Computed values

According to DFT-PBEsol, Sb1 Se4 Sn2 (space group Fdd2, orthorhombic) has a volume of 28 Å³ per atom.
At the DFT-PBEsol level, a neutral copper interstitial defect in calcium diselenite (space group C2/c, monoclinic) (32 atoms/cell) shows a computed HOMO-LUMO gap of 0.559 eV.
According to WC, Al4 Sc1 Y5 (space group P4/mmm, tetragonal) has a near-Fermi-level density of states (DOS, window half-width ≈ 0.2 eV) of 0.685 states/eV per atom.
According to HISS, a neutral Pt-on-Fe antisite in Fe3PtNi4 (space group R-3m) (32-atom cell) has a near-Fermi-level density of states (DOS, window half-width ≈ 0.4 eV) of 0.204 states/eV per atom, a spin polarization P close to the Fermi level of -16.40 % and a max. atomic spin moment ms of 3.413 Bohr magnetons.
According to HISS, a (100) slab of Fe1 Ru1 Ti6 (thickness ≈ 11 Å, indexed as {110} in the underlying tetragonal cell, Co substituted for the outermost Fe) has an E_vac − EF of 4.2 eV.
At the DFT-PBEsol level, Ge1 Si5 V1 W2(010) surface (space group Fmm2, orthorhombic) (film thickness 13.6 Å) shows a surface energy of 2.6 J/m^2.
According to DFT-HSE06, a neutral vacant tin site (site 1 of 3) in Ba1 Sn5 Te6 (space group C2/m, monoclinic) (36 atoms/cell) has a computed max. energy gap near EF of 0.853 eV and a computed HOMO-LUMO gap of 0.000 eV.
At the DFT (LDA) level, a neutral vacant boron site (site 4 of 4) in B2 Ga1 P3 (space group Cm, monoclinic) (24 atoms/cell) (remark: doubtful: the cell, or its vacuum, may be too small for this result) shows a computed max. energy gap near EF of 0.782 eV and a computed HOMO-LUMO gap of 0.000 eV.
According to DFT-PBEsol, a neutral nitrogen interstitial defect in Si1 Ti5 (space group R32, rhombohedral) (24 atoms/cell) has a near-Fermi-level density of states (DOS, window half-width ≈ 0.4 eV) of 1.006 states/eV per atom.
According to DFT-r2SCAN, Au2 Bi1 Sn1 (space group P-6m2, hexagonal) has a lattice parameter a of 4.490 Å, a lattice parameter c of 5.613 Å, a density of 12.23 g/cm³, an average nearest-neighbour interatomic distance of 2.847 Å and a minimum interatomic distance of 2.747 Å.
According to r²SCAN+SOC, a neutral vacant calcium site in Ca2 Pd9 Sb4 (space group P-3m1, trigonal) (45 atoms/cell) has a near-Fermi-level density of states (DOS, window half-width ≈ 0.4 eV) of 0.461 states/eV per atom.
At the PBE0-1/3 level, bismuth replacing carbon in Ag1 C1 N1 O1 (space group P2₁/m, monoclinic) (substituted fraction x = 1/8) shows a computed HOMO-LUMO gap of 3.501 eV, a net magnetic moment of the simulation cell (spin only) of 1 Bohr magnetons and a max. atomic spin moment ms of 0.711 Bohr magnetons.
At the PET-OMat-S (machine-learned potential) level, arsenic replacing bismuth in Bi1 Cl1 O2 Pb1 (space group P2₁/m, monoclinic) (substituted fraction x = 1/8) shows a substitution energy E_sub of 0.5 eV.
According to DFT (LDA), Si2 Y3 (space group P4/mbm, tetragonal) has a near-Fermi-level density of states (DOS, window half-width ≈ 0.4 eV) of 0.856 states/eV per atom.
According to HISS, ordered Cd₀.₂Hg₀.₂Zn₀.₆Te(11-20) surface (space group R3m, rhombohedral) (film thickness 6.6 Å) (remark: doubtful: it includes the strain energy of another functional's geometry) has a surface energy of 0.3 J/m^2.
According to DFT-r2SCAN, a neutral vacant titanium site (next to 3 As, 3 Ga and 2 Ti) in As3 Ga3 Ti10 (space group P-62m, hexagonal) (48-atom supercell, referenced to the pure elements) has a formation enthalpy of 2.2 eV.